## a-InGaZnO$_{4}$ with OH coverage of 6.9 nm⁻², C atom (bonded to 2 H, N and C) of intact adsorbed (3-dimethylaminopropyl)dimethylindium, areal coverage of 0.86 per square nanometer
r²SCAN+rVV10 results
remark: one small patch, and a learned potential made the glass; the surface is metastable, as it has a lower form; partly dissociated, with a bond stretched by over 18%; a bond of the surface opens
C-H bond distance: 1.09 Å
C-N bond distance: 1.50 Å
d_C-C: 1.53 Å
height along the surface normal, measured from the adsorbate-free slab's topmost heavy atom: 0.9 Å

## amorphous In-Ga-Zn-O (In:Ga:Zn = 3:2:1), O atom (bonded to 2 In and 1 Ga; to 2 In and 2 Ga without the defect; 2.98 Å from the defect) at an O vacancy holding one H (charge +1; as H on metal; the missing O was bonded to 1 In, 1 Ga and 2 Zn; nearest metals Ga at 1.9 Å, Zn at 2.3 Å, In at 2.5 Å, Zn at 2.6 Å and Ga at 3.2 Å)
HSE06 on r²SCAN geometries results
remark: such values missed their lab check; a learned potential made the glass; includes a lasting rearrangement of the glass
¹⁷O quadrupole coupling constant (C_Q): 5.38 MHz

## (001) superlattice composed of the perovskites SrZrO$_{3}$ and BaZrO$_{3}$, 1/1 cation monolayers per period, no external stress, P21/m phase, a ≤ b in pseudocubic notation
LDA results
remark: not checked against measurements
a-axis lattice constant: 4.088 Å
cell parameter along the b axis: 4.115 Å
c-axis lattice constant: 4.106 Å
V/Z: 69.08 Å3
mean bridging-anion bond angle between neighbouring octahedra: 161.1 °
maximum angular distortion of the unit cell from 90°: 0.2 °

## baddeleyite-type HfO$_{2}$, $\mathrm{Mg_{Hf}}$–$\mathrm{Cu_{i}}$ center, charge 0, spin 1/2, about C1 symmetry, nucleus: Hf with 7 O at 2.00 to 2.28 Å, 3.77 Å from the atom with the most spin
PBEsol on HSE06 geometries results
net unpaired spin inside the atomic Voronoi polyhedron: 0.004 electrons

## wurtzite AlN, $\mathrm{Zn_{Al}}$–$\mathrm{V_{N}}$ center, charge -1, spin 1/2, about Cs symmetry, nucleus: Al with 3 N at 1.90 to 1.94 Å, 3.11 Å from the atom with the most spin, mean of 2 alike
HSE06 results
remark: the isotropic part lacks core polarization
a$_{iso}$(²⁷Al): 144 MHz
²⁷Al dipolar hyperfine coupling b (A$_{∥}$ = a$_{iso}$ + 2b): 15.3 MHz

## RuTi (space group Pm-3m), Mg migration by the vacancy mechanism, on Ti's site, paired with a vacancy of Ti
RPBE on r²SCAN geometries results
remark: the same calculation in r2SCAN missed its lab check; may not be converged with the cell's size; an upper bound
E$_{a}$ for diffusion at constant c$_{v}$: 2.70 eV

## Al3Sc (space group Pm-3m), randomly placed In atoms on Al sites, 25.0 per 100 lattice sites, or 33% of the Al sites, atoms at rest, averaged over directions
PBEsol + Kubo-Greenwood results
remark: over 15% unsure, as the sampled cells differ
residual electrical resistivity: 12.8 μΩ·cm
residual electrical resistivity normalized by defect concentration: 0.51 μΩ cm per % of sites

## formation of cyclo[CH$_{2}$CH$_{2}$CHCHCH]* and H* from cyclo[CH$_{2}$CH$_{2}$CH$_{2}$CHCH]* on the Ti$_{5}$Si$_{3}$(0001) facet with Si/Ti termination
optB88-vdW//rev-vdW-DF2 results
remark: the same calculation in rev-vdW-DF2 missed its lab check; the program warned about an electronic state
forward activation barrier from the adsorbed reactant: 0.77 eV
transition-state level on the energy profile, with the gas-phase reactant as zero: -1.16 eV